DFT results

compound & symmetry & functional & result \\
\hline
BrClSr$_{2}$Te & No. 12 & r²SCAN+SOC & valence spin splitting 0.00 meV; valence spin splitting coefficient α 0.00 eV Å; conduction spin splitting 0.00 meV; conduction spin splitting coefficient α 0.00 eV Å \\
antimony trifluoride & No. 62 & r²SCAN+SOC & valence spin splitting 0.00 meV; valence spin splitting coefficient α 0.00 eV Å; conduction spin splitting 0.00 meV; conduction spin splitting coefficient α 0.00 eV Å \\
C$_{12}$H$_{8}$FeN$_{10}$ & No. 12 & r²SCAN+SOC & valence spin splitting 0.00 meV; valence spin splitting coefficient α 0.00 eV Å; conduction spin splitting 0.00 meV; conduction spin splitting coefficient α 0.00 eV Å \\
BiCs$_{2}$O$_{4}$Tl & No. 82 & r²SCAN+SOC & valence spin splitting 6 meV; valence spin splitting coefficient α 0.11 eV Å; conduction spin splitting 310 meV \\
C$_{15}$H$_{20}$Cl$_{2}$N$_{2}$Ru & No. 2 & r²SCAN+SOC & valence spin splitting 0.00 meV; valence spin splitting coefficient α 0.00 eV Å; conduction spin splitting 0.00 meV; conduction spin splitting coefficient α 0.00 eV Å \\
potassium zinc phosphate & No. 33 & r²SCAN+SOC & valence spin splitting 0.00 meV; conduction spin splitting 0.00 meV \\
C$_{12}$H$_{10}$ClF$_{3}$O$_{3}$ & No. 2 & r²SCAN+SOC & valence spin splitting 0.00 meV; valence spin splitting coefficient α 0.00 eV Å; conduction spin splitting 0.00 meV; conduction spin splitting coefficient α 0.00 eV Å \\
BaAg2SiTe2S2 & C2 & r²SCAN+SOC & valence spin splitting 0.00 meV; valence spin splitting coefficient α 0.08 eV Å; conduction spin splitting 5 meV; conduction spin splitting coefficient α 0.19 eV Å \\
O$_{16}$Sr$_{2}$Ti$_{7}$ & No. 148 & r²SCAN+SOC & valence spin splitting 0.00 meV; valence spin splitting coefficient α 0.00 eV Å; conduction spin splitting 0.00 meV; conduction spin splitting coefficient α 0.00 eV Å \\
Ca$_{2}$MgO$_{6}$Te & No. 12 & r²SCAN+SOC & valence spin splitting 0.00 meV; valence spin splitting coefficient α 0.00 eV Å; conduction spin splitting 0.00 meV; conduction spin splitting coefficient α 0.00 eV Å \\
C15H15AsMoO3Si & P-1 & r²SCAN+SOC & valence spin splitting 0.00 meV; valence spin splitting coefficient α 0.00 eV Å; conduction spin splitting 0.00 meV; conduction spin splitting coefficient α 0.00 eV Å \\
O$_{8}$P$_{2}$Rb$_{2}$Sn & No. 147 & r²SCAN+SOC & valence spin splitting 0.00 meV; valence spin splitting coefficient α 0.00 eV Å; conduction spin splitting 0.00 meV; conduction spin splitting coefficient α 0.00 eV Å \\